Calculated properties

V_O + Cl near the Al2O3/In0.5Ga0.5As(001) interface with cation termination, 0.1 Å from interface 1 into the In0.5Ga0.5As, whose upper (001) face is cation-terminated and abuts Al2O3 / HSE06 (remark: one site in one model; its depth differs with its charge; this method missed its lab check) / isotropic 115In hyperfine splitting constant of the atom bearing the most spin density, in the 0 charge state: 1675.7 MHz
interstitial H near the Al2O3/In-terminated InP(001) interface, 0.7 Å into the amorphous Al2O3 from interface 2, the lower cation-terminated (001) face of InP against Al2O3, bonded to 1 O at charge +1, bonded to 1 In at charge -1 / HSE06 (remark: one site in one model; the H stays a proton, with its electrons on the stack's own atoms; this method missed its lab check) / isotropic 115In hyperfine splitting constant of the atom bearing the most spin density, in the 0 charge state: 7369.3 MHz
oxygen-vacancy–hydrogen complex near the interface of an amorphous SiO2 film on amorphous InGaZnO4, 0.1 Å from interface 2 on the amorphous SiO2 side / HSE06 (remark: one site in one model; the passivant doesn't stay bonded at the defect; its depth differs with its charge; this method missed its lab check) / isotropic 115In hyperfine splitting constant of the atom bearing the most spin density, in the +2 charge state: 6468.3 MHz